DFT results

1. CrB-type scandium monosilicide (Cmcm), DFT-r2SCAN optimised structure, c0 < a0 < b0: LAK product of bulk resistivity and electron mean free path for current along a, with constant mean free path 39.5 ×10⁻¹⁶ Ω m², ρ₀λ product along b (constant mean free path approximation) 29.4 ×10⁻¹⁶ Ω m², (ρ₀λ)_c, constant mean free path 7.03 ×10⁻¹⁶ Ω m², resistivity × mean free path (constant MFP, based on direction-averaged conductivity) 14.9 ×10⁻¹⁶ Ω m²
2. Al3 Cu2 (P-3m1), r2SCAN-relaxed structure: GGA-PBEsol product of bulk resistivity and electron mean free path for current along a, with constant mean free path 12.6 ×10⁻¹⁶ Ω m², (ρ₀λ)_c, constant mean free path 14.4 ×10⁻¹⁶ Ω m², resistivity × mean free path (constant MFP, based on direction-averaged conductivity) 13.2 ×10⁻¹⁶ Ω m²
3. Al2 Li1 Rh1 (Fm-3m): RPBE (remark: not checked against measurements) resistivity–mean free path product, constant-λ approximation 8.57 ×10⁻¹⁶ Ω m²
4. NaLi5Sn4 (R3m), r2SCAN structure: r2SCAN+SOC product of bulk resistivity and electron mean free path for current along a, with constant mean free path 35.7 ×10⁻¹⁶ Ω m², (ρ₀λ)_c, constant mean free path 37.8 ×10⁻¹⁶ Ω m², resistivity × mean free path (constant MFP, based on direction-averaged conductivity) 36.4 ×10⁻¹⁶ Ω m²
5. Ni1 P2 W1 (P63/mmc), r2SCAN-relaxed structure: HSE product of bulk resistivity and electron mean free path for current along a, with constant mean free path 26.2 ×10⁻¹⁶ Ω m², (ρ₀λ)_c, constant mean free path 22.7 ×10⁻¹⁶ Ω m², resistivity × mean free path (constant MFP, based on direction-averaged conductivity) 24.9 ×10⁻¹⁶ Ω m²
6. body-centered cubic tantalum metal: r²SCAN (remark: not checked against measurements) resistivity–mean free path product, constant-λ approximation 4.33 ×10⁻¹⁶ Ω m²
7. Cu1 Ge4 Zr2 (Cmcm), DFT-r2SCAN optimised structure, c0 < a0 < b0: LAK product of bulk resistivity and electron mean free path for current along a, with constant mean free path 17.4 ×10⁻¹⁶ Ω m², ρ₀λ product along b (constant mean free path approximation) 48.3 ×10⁻¹⁶ Ω m², (ρ₀λ)_c, constant mean free path 19.7 ×10⁻¹⁶ Ω m², resistivity × mean free path (constant MFP, based on direction-averaged conductivity) 23.3 ×10⁻¹⁶ Ω m²
8. Co2Si-type dinickel germanide, r2SCAN-relaxed structure, b < a < c: GGA-PBEsol product of bulk resistivity and electron mean free path for current along a, with constant mean free path 11.3 ×10⁻¹⁶ Ω m², ρ₀λ product along b (constant mean free path approximation) 11.8 ×10⁻¹⁶ Ω m², (ρ₀λ)_c, constant mean free path 13.4 ×10⁻¹⁶ Ω m², resistivity × mean free path (constant MFP, based on direction-averaged conductivity) 12.1 ×10⁻¹⁶ Ω m²
9. cubic Laves phase Al2La: RPBE (remark: not checked against measurements) resistivity–mean free path product, constant-λ approximation 16.3 ×10⁻¹⁶ Ω m²
10. alpha-molybdenum disilicide (I4/mmm): TASK (remark: not checked against measurements) product of bulk resistivity and electron mean free path for current along a, with constant mean free path 66.2 ×10⁻¹⁶ Ω m², (ρ₀λ)_c, constant mean free path 53.0 ×10⁻¹⁶ Ω m², orientation-averaged ρ₀λ figure of merit in the constant-mean-free-path approximation 61.1 ×10⁻¹⁶ Ω m²
11. Nb1 P1 S1 (Immm), relaxed using the r2SCAN functional, a the shortest axis and c the longest: LAK product of bulk resistivity and electron mean free path for current along a, with constant mean free path 17.7 ×10⁻¹⁶ Ω m², ρ₀λ product along b (constant mean free path approximation) 19.9 ×10⁻¹⁶ Ω m², (ρ₀λ)_c, constant mean free path 49.6 ×10⁻¹⁶ Ω m², resistivity × mean free path (constant MFP, based on direction-averaged conductivity) 23.6 ×10⁻¹⁶ Ω m²
12. Rh3Te4 (C2/m), r2SCAN structure, axes b < c < a: GGA-PBEsol resistivity × mean free path (constant MFP, based on direction-averaged conductivity) 20.7 ×10⁻¹⁶ Ω m²
13. K3Hg11 (Immm), r2SCAN structure, axes a < b < c: r²SCAN product of bulk resistivity and electron mean free path for current along a, with constant mean free path 26.0 ×10⁻¹⁶ Ω m², ρ₀λ product along b (constant mean free path approximation) 32.9 ×10⁻¹⁶ Ω m², (ρ₀λ)_c, constant mean free path 30.1 ×10⁻¹⁶ Ω m², resistivity × mean free path (constant MFP, based on direction-averaged conductivity) 29.4 ×10⁻¹⁶ Ω m²
14. Ga1 Rh1 Zr1 (P-62m), r2SCAN-relaxed structure: r2SCAN+SOC product of bulk resistivity and electron mean free path for current along a, with constant mean free path 27.3 ×10⁻¹⁶ Ω m², (ρ₀λ)_c, constant mean free path 10.9 ×10⁻¹⁶ Ω m², resistivity × mean free path (constant MFP, based on direction-averaged conductivity) 18.2 ×10⁻¹⁶ Ω m²
15. N6 Ta5 (P63/mcm), r2SCAN-relaxed structure: GGA-PBEsol product of bulk resistivity and electron mean free path for current along a, with constant mean free path 20.9 ×10⁻¹⁶ Ω m², (ρ₀λ)_c, constant mean free path 13.4 ×10⁻¹⁶ Ω m², resistivity × mean free path (constant MFP, based on direction-averaged conductivity) 17.6 ×10⁻¹⁶ Ω m²
16. TaPd (P4/nmm), r2SCAN structure: r2SCAN+SOC product of bulk resistivity and electron mean free path for current along a, with constant mean free path 9.86 ×10⁻¹⁶ Ω m², (ρ₀λ)_c, constant mean free path 21.5 ×10⁻¹⁶ Ω m², resistivity × mean free path (constant MFP, based on direction-averaged conductivity) 12.0 ×10⁻¹⁶ Ω m²
17. pentatitanium trisilicide (Ti5Si3) (P63/mcm), r2SCAN-relaxed structure: HSE product of bulk resistivity and electron mean free path for current along a, with constant mean free path 28.8 ×10⁻¹⁶ Ω m², (ρ₀λ)_c, constant mean free path 17.5 ×10⁻¹⁶ Ω m², resistivity × mean free path (constant MFP, based on direction-averaged conductivity) 23.7 ×10⁻¹⁶ Ω m²
18. Al2 Ca3 Ge2 (Immm), relaxed using the r2SCAN functional, a the shortest axis and c the longest: HSE product of bulk resistivity and electron mean free path for current along a, with constant mean free path 23.7 ×10⁻¹⁶ Ω m², ρ₀λ product along b (constant mean free path approximation) 30.1 ×10⁻¹⁶ Ω m², (ρ₀λ)_c, constant mean free path 266 ×10⁻¹⁶ Ω m², resistivity × mean free path (constant MFP, based on direction-averaged conductivity) 37.9 ×10⁻¹⁶ Ω m²
19. Ge1 Ni1 Y1 (Pnma), r2SCAN-relaxed structure, b < a < c: HSE product of bulk resistivity and electron mean free path for current along a, with constant mean free path 19.0 ×10⁻¹⁶ Ω m², ρ₀λ product along b (constant mean free path approximation) 11.1 ×10⁻¹⁶ Ω m², (ρ₀λ)_c, constant mean free path 22.0 ×10⁻¹⁶ Ω m², resistivity × mean free path (constant MFP, based on direction-averaged conductivity) 15.9 ×10⁻¹⁶ Ω m²
20. Ni2 Sc1 (Fd-3m), r2SCAN-relaxed structure: GGA-PBEsol resistivity–mean free path product, constant-λ approximation 14.4 ×10⁻¹⁶ Ω m²
21. Ir1 Lu1 Si1 (Pnma), r2SCAN-relaxed structure, b < a < c: r²SCAN product of bulk resistivity and electron mean free path for current along a, with constant mean free path 45.0 ×10⁻¹⁶ Ω m², ρ₀λ product along b (constant mean free path approximation) 24.7 ×10⁻¹⁶ Ω m², (ρ₀λ)_c, constant mean free path 31.2 ×10⁻¹⁶ Ω m², resistivity × mean free path (constant MFP, based on direction-averaged conductivity) 31.6 ×10⁻¹⁶ Ω m²
22. La3 Tl5 (Cmcm), r2SCAN-relaxed structure, b < a < c: LAK product of bulk resistivity and electron mean free path for current along a, with constant mean free path 30.6 ×10⁻¹⁶ Ω m², ρ₀λ product along b (constant mean free path approximation) 36.2 ×10⁻¹⁶ Ω m², (ρ₀λ)_c, constant mean free path 29.1 ×10⁻¹⁶ Ω m², resistivity × mean free path (constant MFP, based on direction-averaged conductivity) 31.7 ×10⁻¹⁶ Ω m²
23. Y2C3 (I-43d), r2SCAN structure: HSE resistivity–mean free path product, constant-λ approximation 74.0 ×10⁻¹⁶ Ω m²
24. Y1 Zn3 (Pnma), r2SCAN-relaxed structure, b < a < c: r²SCAN product of bulk resistivity and electron mean free path for current along a, with constant mean free path 16.5 ×10⁻¹⁶ Ω m², ρ₀λ product along b (constant mean free path approximation) 14.2 ×10⁻¹⁶ Ω m², (ρ₀λ)_c, constant mean free path 24.4 ×10⁻¹⁶ Ω m², resistivity × mean free path (constant MFP, based on direction-averaged conductivity) 17.4 ×10⁻¹⁶ Ω m²